beta-zinc oxalate, conduction electrons by HSE06+SOC → Seebeck coefficient S at T = 900 K and doping concentration 1e+18 cm⁻³ -842 μV/K, Seebeck coefficient S at T = 900 K and doping concentration 1e+19 cm⁻³ -644 μV/K, Seebeck coefficient S at T = 900 K and doping concentration 1e+20 cm⁻³ -446 μV/K, Seebeck coefficient S at T = 900 K and doping concentration 1e+21 cm⁻³ -247 μV/K
LaF3 [P63cm], holes by HSE06+SOC → Seebeck coefficient S at T = 900 K and doping concentration 1e+18 cm⁻³ 804 μV/K, Seebeck coefficient S at T = 900 K and doping concentration 1e+19 cm⁻³ 605 μV/K, Seebeck coefficient S at T = 900 K and doping concentration 1e+20 cm⁻³ 408 μV/K, Seebeck coefficient S at T = 900 K and doping concentration 1e+21 cm⁻³ 219 μV/K
MoTe4W [Cmm2, orthorhombic], holes in the valence band by r²SCAN+SOC (remark: The undoped crystal's own electrons and holes change the coefficient by 10 μV/K or more up to 10¹⁹ per cm³ at 900 K, and the second set's often at heavier doping and lower temperature too. Those values hang on the gap, and on giving electrons and holes the same relaxation time. r2SCAN usually makes a gap too narrow. HSE06 gives these bands a gap of 1.07 eV) → Seebeck coefficient S at T = 900 K and doping concentration 1e+18 cm⁻³ 112 μV/K, Seebeck coefficient S at T = 900 K and doping concentration 1e+19 cm⁻³ 452 μV/K, Seebeck coefficient S at T = 900 K and doping concentration 1e+20 cm⁻³ 288 μV/K, Seebeck coefficient S at T = 900 K and doping concentration 1e+21 cm⁻³ 129 μV/K
BaS2Se [P-42_1m, tetragonal], holes in the valence band by r²SCAN+SOC → Seebeck coefficient S at T = 900 K and doping concentration 1e+18 cm⁻³ 769 μV/K, Seebeck coefficient S at T = 900 K and doping concentration 1e+19 cm⁻³ 572 μV/K, Seebeck coefficient S at T = 900 K and doping concentration 1e+20 cm⁻³ 375 μV/K, Seebeck coefficient S at T = 900 K and doping concentration 1e+21 cm⁻³ 189 μV/K